First-principles data

Q: What does GGA-PBEsol give for the neutral lanthanum vacancy (V_La) (site 1 of 2) in SrLa2ZrO6 [R3] (70-atom supercell)?
A: The total spin moment ms of the cell is 3 Bohr magnetons and the largest atomic spin magnetic moment is 0.487 Bohr magnetons.

Q: What does HSE give for a (110)-oriented surface of Sr2ZnPBi [Cmc21] (8.5 Å thick layer)?
A: The electron affinity is 1.94 eV.

Task: estimate the PET-OMat-S (machine-learned potential) result for CaNi2Ga2 [P4/nmm].
Answer: compression modulus 83 GPa

Q: What does HSE06+D3(BJ) give for a sheet of NbMo2S2Se4 [Cm] (1 layer)?
A: The near-Fermi-level density of states (DOS, window half-width ≈ 0.2 eV) is 0.352 states/eV per atom.

Task: estimate the HISS+SOC result for a thin film exposing the (0001) face of iridium (thickness: approx. 13 Å).
Answer: near-Fermi-level density of states (DOS, window half-width ≈ 0.2 eV) 0.738 states/eV per atom

Task: estimate the EV93 result for a (101)-oriented surface of AgCuGa4 [P4/mmm] (6.8 Å thick layer).
Answer: near-Fermi-level density of states (DOS, window half-width ≈ 0.2 eV) 0.444 states/eV per atom

Task: estimate the HSE result for CsHSe [P21/m].
Answer: atomic volume 35.2 Å^3/atom

Q: What does r2SCAN+rVV10 give for a freestanding sheet of MnAlTe4 [P2/m] (1 layer thick)?
A: The ΔHf is -0.26 eV per atom.

Q: What does r2SCAN+rVV10 give for Cl substituting for Se in PtPdTe2Se2 [P21/c] (1 in 8)?
A: The cell length a is 6.440 Å, the cell parameter along the b axis is 6.363 Å, the c-axis lattice parameter is 6.451 Å, the ⟨d⟩ from the doped site to its 3 NNs is 2.672 Å and the change in cell volume per atom is 0.413 %.

Q: What does HSE give for an aluminum-for-zinc substitution (Al_Zn) (6-fold site) in Ta6Zn7 [R-3m] (3.57% Al doping)?
A: The near-Fermi-level density of states (DOS, window half-width ≈ 0.4 eV) is 0.356 states/eV per atom.

Task: estimate the LDA result for Bi substituting for W in wolframite-type MgWO4 [P2/c] (1 in 8).
Answer: total spin moment ms of the cell 0.999 Bohr magnetons and largest atomic spin magnetic moment 0.223 Bohr magnetons

Q: What does WC give for the (001) surface of HfZr2Ti2N5 [Immm] (15.6 Å film) (remark: doubtful)?
A: The near-Fermi-level density of states (DOS, window half-width ≈ 0.2 eV) is 0.460 states/eV per atom.

Q: What does GGA-PBEsol give for Na3Ca3Sb2Bi [P-62m]?
A: The electron effective mass is 0.12 m0.

Task: estimate the PET-OMAD-S (machine-learned potential) result for a neutral Ti vacancy in MgZr3Ti2 [P4/mmm] (24-atom cell, from the pure elements) (remark: doubtful).
Answer: defect formation enthalpy ΔHf 1.90 eV

Task: estimate the HSEsol result for Nb17ReN18 [R3m].
Answer: near-Fermi-level density of states (DOS, window half-width ≈ 0.4 eV) 0.101 states/eV per atom

Task: estimate the AM05 result for germanium [R-3m] (remark: doubtful: the k-mesh, or the interpolation on it, may be too coarse).
Answer: near-Fermi-level density of states (DOS, window half-width ≈ 0.4 eV) 0.511 states/eV per atom

Q: What does r²SCAN give for the (110) surface of MnP-type PtGe [Pnma] (4.7 Å film)?
A: The mean NN distance is 2.454 Å, the slab thickness d between the centres of the outermost atoms is 3.750 Å and the smallest interatomic separation is 2.399 Å.

Q: What does GGA-PBEsol give for a (11-20)-oriented surface of MgPb2SSe2 [P3m1] (10.2 Å thick layer)?
A: The ionisation energy is 4.54 eV.

Task: estimate the GGA-PBEsol result for the (101) surface of IrNiSn4 [P4/mmm] (14.5 Å film).
Answer: E_vac − EF 4.30 eV

Q: What does r²SCAN give for Hf2TaRh3Zn6 [Cmm2]?
A: The mean separation ⟨d⟩ between hafnium and its 14 closest neighbors is 2.960 Å.

Q: What does DD-RSH-CAM give for S substituting for Te (site 1 of 3) in HgZn4Te5 [I-4m2] (1 in 25)?
A: The calculated largest gap near EF is 1.819 eV and the calculated occupied-unoccupied gap is 1.819 eV.

Task: estimate the HSE result for Pd2CoNiGe2 [P-4m2].
Answer: near-Fermi-level density of states (DOS, window half-width ≈ 0.4 eV) 0.264 states/eV per atom

Task: estimate the HISS result for a (11-20)-oriented surface of VCo2Si3 [R3m] (3.7 Å thick layer).
Answer: near-Fermi-level density of states (DOS, window half-width ≈ 0.2 eV) 0.274 states/eV per atom

Q: What does r²SCAN give for In substituting for Sn (9-fold site) in Sr3Ga2Sn3 [P21/m] (1 in 12)?
A: The cell length a is 4.699 Å, the cell parameter along the b axis is 16.16 Å, the c-axis lattice parameter is 6.585 Å, the ⟨d⟩ from the doped site to its 2 NNs is 2.852 Å and the change in cell volume per atom is 0.082 %.

Q: What does GGA-PBEsol give for a (010)-oriented surface of NbCo [Pnma] (4.0 Å thick layer)?
A: The γ_surf is 2.61 J/m².

Q: What does GGA-PBEsol give for a gallium-for-aluminum substitution (Ga_Al) in perovskite Ti3AlC (site fraction 1/8)?
A: The near-Fermi-level density of states (DOS, window half-width ≈ 0.4 eV) is 0.654 states/eV per atom.

Task: estimate the evGW@r2SCAN result for a cadmium-for-zinc substitution (Cd_Zn) in Cu2ZnSiSTe3 [Cm] (site fraction 1/4).
Answer: calculated largest gap near EF 0.858 eV and calculated occupied-unoccupied gap 0.858 eV

Q: What does PBEsol+D3 give for the neutral aluminum vacancy (V_Al) (4-fold site) in Ca2GaAl2 [C2/m] (30-atom supercell)?
A: The near-Fermi-level density of states (DOS, window half-width ≈ 0.4 eV) is 0.527 states/eV per atom.

Q: What does GGA-PBEsol give for Ba2MgBi2 [Cmc21]?
A: The lowest optical phonon frequency at Γ (imaginary shown as negative) is 40.18 cm^-1.

Q: What does r²SCAN give for Fr2VOF5 [I4mm]?
A: The cell length a is 6.409 Å and the c-axis lattice parameter is 9.421 Å.

Task: estimate the r²SCAN result for BaSn2O3 [C2/c].
Answer: ΔHf -1.97 eV per atom

Q: What does LDA give for the neutral tin vacancy (V_Sn) in CaSn2Sb [P4/mmm] (32-atom supercell)?
A: The near-Fermi-level density of states (DOS, window half-width ≈ 0.4 eV) is 0.495 states/eV per atom.